DFT results

DFT (r2SCAN) run on LaSc2Zn3 (space group P4/mmm) finished: wavelength of the dip in reflectivity = 650 nm, reflectance at the dip = 52 %